1. baddeleyite-type HfO2, copper interstitial next to barium substituting for hafnium, charge 0, spin 1/2, about C1 symmetry, nucleus: Ba with 7 O at 2.35 to 2.62 Å, part of the defect, 3.13 Å from the atom with the most spin: r²SCAN on HSE06 geometries (remark: the sign means little, as η is near 1) C_Q(¹³⁷Ba) -86.7 MHz